First-principles data

[PET-OMAD-S+D3(BJ) (machine-learned potential)] Ag2LiSbTe4 (I-42m, No. 121): ΔE_f = 0.0 eV atom⁻¹
[GGA-PBEsol] L12 Cu3Ag (Pm-3m, No. 221): density of states within about 0.2 eV of the Fermi energy = 0.334 states/eV per atom, mean carrier speed at the Fermi energy = 8.860 10⁵ m/s, G_VRH = 51.22 GPa, Young's modulus (Voigt–Reuss–Hill average) = 138.0 GPa, c11 = 187.7 GPa, c12 = 132.4 GPa
[HSEsol+SOC] Pb3O4 (Pbam), +1% uniaxial strain along [100]: calculated lowest direct band-gap energy E_dir = 2.539 eV, hole effective mass m_h* harmonically averaged over directions = 0.721 m_0
[vdW-DF3-opt2] Pd8Si2Bi (C2/m): density of states within about 0.4 eV of the Fermi energy = 0.401 states/eV per atom
[r2SCAN+D3(BJ)] SiCl3 (R-3, No. 148), under biaxial strain of -2.4% in the (0001) plane: strain energy = 3.491 meV/atom, average in-plane stress (tensile positive) = -0.686 GPa
[GGA-PBEsol] MgCd2HgTe4 (P3m1, No. 156), P3m1 atomic arrangement with 10% mixed pairs: ΔE_f = -0.4 eV atom⁻¹
[HSE] BaCu2O2 (I41/amd), +3% biaxial strain in the (110) plane: strain along the (110) plane normal = -3.692 %
[r²SCAN] Sn3Pb3S2Te4 (Pm, No. 6), +1% axial strain along [100] at fixed cross-section: calculated band-gap energy = 0.2 eV
[GGA-PBEsol] MnCoAl (I4mm, No. 107): c12 = 80.61 GPa, c13 = 143.6 GPa, c33 = 209.0 GPa, c44 = 140.7 GPa, largest single-site spin moment (m_max) = 1.994 μB, Hill-averaged Poisson ratio = 0.264
[r²SCAN] ZrTi3B2 (P-1, No. 2): cell parameter a = 5.527 Å, lattice constant b = 5.527 Å, unit-cell parameter c = 6.225 Å, crystallographic density D_x = 5.079 g cm⁻³, mean NN distance = 2.189 Å, shortest bond length from Zr to its first coordination sphere = 2.475 Å
[r2SCAN+rVV10] NiAs-type IrSn, at 6 GPa: density of states within about 0.2 eV of the Fermi energy = 0.349 states/eV per atom, mean carrier speed at the Fermi energy = 8.688 10⁵ m/s
[LDA] Co5Al6 (Immm, No. 71), +1.6% axial strain along [100] at fixed cross-section: density of states within about 0.4 eV of the Fermi energy = 0.481 states/eV per atom
[GAM] Ti5Te4 (I4/m): density of states within about 0.2 eV of the Fermi energy = 0.804 states/eV per atom
[r2SCAN+D3(BJ)] WTa2S4Se2 (P3m1): ΔE_f = -1.0 eV atom⁻¹
[LDA] wurtzite MgS: G_VRH = 16.82 GPa, Young's modulus (Voigt–Reuss–Hill average) = 46.09 GPa, c11 = 85.54 GPa, c12 = 52.70 GPa, c13 = 46.77 GPa
[PET-OMat-S (machine-learned potential)] PdCo2PtIn2 (P3m1, No. 156): atomic volume = 16 Å³/atom
[r²SCAN] Rb2Ag2ZrSe4 (C222, No. 21), at 2 GPa (remark: doubtful): average electron effective mass = 0.41 m_0
[HSE06+D3(BJ)] YCuP2Se6 (P-31c, No. 163): calculated lowest direct band-gap energy E_dir = 1.929 eV
[LDA] Ni8N (Fm-3m, No. 225), uniaxial strain ∥ [001]: +1.5%: net magnetization = 0.2 μ_B/atom
[MACE-MPA-0+D3(BJ) (machine-learned potential)] InGaS2Se (Cmc21): ΔE_f = -0.7 eV atom⁻¹
[PET-OMAD-S (machine-learned potential)] Ti3TaSn2 (P-3m1, No. 164): c44 = 41.33 GPa, Hill-averaged Poisson ratio = 0.329, polycrystalline longitudinal elastic wave velocity v_l = 4.765 km s⁻¹, polycrystalline transverse sound velocity = 2.404 km s⁻¹, θ_D from elastic constants = 307.9 K
[r²SCAN] AgCuHgSiSe4 (I-4): onset of the high-absorption region (α ≥ 10/μm) = 1.478 eV, reflectance at 589 nm = 26.97 %, refractive index at 589 nm = 2.842, optical extinction coefficient at a wavelength of 589 nm = 0.897, refractive index at 193 nm = 2.065, optical extinction coefficient at a wavelength of 193 nm = 1.594
[PET-OMat-S (machine-learned potential)] Ba2Pd3P3 (Immm, No. 71): ΔE_f = -0.8 eV atom⁻¹
[GGA-PBEsol] Al3GaO4 (C2, No. 5): calculated lowest direct band-gap energy E_dir = 2.507 eV